metathesis reaction Ni(CH2CHCH2)2 + Al(CH3)3 → Ni(CH2CHCH2)(CH3) + Al(CH2CHCH2)(CH3)2 in the gas phase; collision-limit rate theory on r²SCAN-D4//ωB97X-D3(BJ) (remark: not checked against measurements; no saddle was found, and the real rate may be far lower; one step's saddle wasn't found in DFT); common logarithm of an upper bound on the second-order rate coefficient in cm³ molecule⁻¹ s⁻¹ at 100 °C in the infinite-pressure limit: -28.4; common logarithm of an upper bound on the second-order rate coefficient in cm³ molecule⁻¹ s⁻¹ at 200 °C in the infinite-pressure limit: -23.9; common logarithm of an upper bound on the second-order rate coefficient in cm³ molecule⁻¹ s⁻¹ at 300 °C in the infinite-pressure limit: -21.0; common logarithm of an upper bound on the second-order rate coefficient in cm³ molecule⁻¹ s⁻¹ at 400 °C in the infinite-pressure limit: -18.9
charge-compensated Al/Ge co-doped polar orthorhombic ZrO2 (Pca2_1) with Al on 12.5% and Ge on 6.25% of cation sites and vacancies on 3.12% of O sites, 0 GPa, Zr26Al4Ge2O62 quasirandom supercell, single configuration, single domain, 1-axis on the long axis, 3-axis on the polarization vector as defined from cubic fluorite; HSE06 hybrid DFT (remark: not checked against measurements; the polar phase is strongly distorted); elastic constant C11: 205 GPa; elastic constant C22: 334 GPa; elastic constant C33: 284 GPa; elastic constant C23: 109 GPa; elastic constant C13: 30 GPa; elastic constant C12: 92 GPa
4H-SiC [P63mc], Ge on Si's site next to a vacancy of C, 4H polytype, charge +2, on the C site with 4 Si at 1.89 Å and the Si site with 4 C at 1.89 to 1.90 Å, atom: Ge with 3 C at 1.95 to 1.96 Å, part of the defect; r²SCAN ΔSCF (remark: such values missed their lab check); Ge 2p core-level binding energy shift relative to substitutional Ge on the Si site in charge state 0: 0.82 eV; initial-state Ge 2p binding-energy shift with respect to the Ge_Si defect with charge 0: 1.16 eV; final-state screening term in ΔEB(Ge 2p) relative to Ge_Si(q = 0): -0.34 eV
amorphous Ga-Zn mixed oxide with a molar Ga-to-Zn ratio of 2:1, O atom (bonded to 2 Ga and 2 Zn; 3.12 Å from the defect) at an O vacancy (charge 0; the missing O was bonded to 1 Ga and 2 Zn; nearest metals Zn at 1.3 Å, Ga at 1.8 Å, Zn at 2.8 Å, Ga at 3.0 Å and Zn at 3.1 Å); LAK on r²SCAN geometries (remark: such values missed their lab check; a learned potential made the glass; includes a lasting rearrangement of the glass); ¹⁷O quadrupole coupling constant (C_Q): -2.68 MHz